Simulation summary

We ran DFT (r2SCAN) on the (001) surface plane of alpha-TiO (terminated by half a layer of O, with TiO beneath) and found that its surface energy is 1.68 J/m².
We ran DFT (r2SCAN) on the (100) surface of BaAg3Al2 in Cmcm (ending in half a plane of BaAg over AgAl) and found that its surface energy is 0.93 J/m².
We ran DFT (r2SCAN) on the (101) surface plane of ZnYAsO in P4/nmm (As-terminated, with ZnO beneath) and found that its surface energy is 0.96 J/m².
We ran r2SCAN+rVV10 on the (011) surface plane of CrAg<sub>2</sub>Te<sub>4</sub> in Imma (terminated by half a layer of Ag, with Ag and 2 Te beneath) and found that its surface energy is 0.35 J/m².